Calculated properties

MACE-MPA-0 (machine-learned potential) predicts that TiTaN2 in #44 (Imm2 order with 75% unlike pairs) has an energy difference ΔE with respect to the Imm2 arrangement having 62% dissimilar-atom pairs of 9.177 meV atom⁻¹.

MACE-MPA-0 (machine-learned potential) gives Ta2CN in #187 an energy difference ΔE with respect to the Imm2 arrangement having 62% dissimilar-atom pairs of -28.69 meV atom⁻¹.